First-principles data

formula, space group, system, theory, result
NiAg4Sn, C2/m, on the lattice of PdAg4Sn, r2SCAN+rVV10, density of states within about 0.2 eV of the Fermi level 0.421 states/eV per atom
lanthanum platinum sulfide (La2PtS), R-3m, -, rMGGAC, density of states within about 0.2 eV of the Fermi level 0.688 states/eV per atom; mean Fermi velocity 2.571 10⁵ m/s
In2Ga2N3As, Pmm2, +1.2% biaxial strain in the (010) plane, r2SCAN-L, density of states within about 0.2 eV of the Fermi level 0.101 states/eV per atom
distrontium cuprate (Sr2CuO3), Immm, +1.2% biaxial strain in the (001) plane, PBEsol, "density of states within about 0.2 eV of the Fermi level 0.114 states/eV per atom; energy relative to the unstrained cell 2.346 meV/atom; mean in-plane stress, positive in tension 2.151 GPa"
tin silicide (Sn9Si), R3m, -, HSE06, density of states within about 0.2 eV of the Fermi level 0.031 states/eV per atom
barium copper nickel germanide (Ba2CuNiGe6), Amm2, at 2 GPa, HSE06, density of states within about 0.2 eV of the Fermi level 0.270 states/eV per atom
Ni-Rh compound NiRh5, P-6m2, -, HSE06, density of states within about 0.2 eV of the Fermi level 0.635 states/eV per atom; spin polarisation near the Fermi level -18.68 %; largest spin moment on one atom 1.457 μB
Mg-Zn-Ga compound Mg6ZnGa, Pm-3, -, MS-PBEl, density of states within about 0.2 eV of the Fermi level 0.315 states/eV per atom